Calculated properties

initially adsorbate-free Al(110) slab with O added at an areal density of 1.1 nm⁻², recoil ejection of O from the surface, kick along the outward normal to the O atom, which has 3 O-Al bonds to the surface and is outermost, 0.90 nm² cell at 0 K, one trajectory after a recoil of 9.075 eV; r2SCAN molecular dynamics; net upward shift of the oxygen atom 64.16 fs into the trajectory 3.57 angstrom; net upward shift of the oxygen atom 82.97 fs into the trajectory 4.05 angstrom